Compound; Space group; System; experimental value; Functional; Result
Zn11Fe2O14; R3m, no. 160; -; -; r²SCAN+U; magnetic moment 0.0 μB/atom
Fe5S8; P2; -; -; r²SCAN+rVV10; formation energy -0.4 eV/atom
NaSiON; Pna21, no. 33; -; -; r2SCAN meta-GGA; calculated band gap 4.0 eV
V2BeP; P21/m; (012) surface; -; r2SCAN meta-GGA; surface energy 2.1 J/m2
WB4; P63/mmc; (10-11) surface; -; r2SCAN meta-GGA; surface energy 3.0 J/m2
MnCoAl2; Cmcm, no. 63; -; -; r2SCAN meta-GGA; "density 5.29 g/cm³; energy above competing phases 129 meV/atom; cohesive energy 4.09 eV/atom; states at Fermi level 0.30 per eV per atom"
YMo3N6; P63/mcm, no. 193; -; -; r2SCAN meta-GGA; volume 13 Å³/atom
HgSe; Pnma, no. 62; -; "HgSe (F-43m): cohesive energy 1.82 eV per atom (298 K); HgSe (sphalerite, F-43m): density 8.25 g/cm³"; r²SCAN+rVV10; "density 8.60 g/cm³; energy above competing phases 38 meV/atom; cohesive energy 1.94 eV/atom"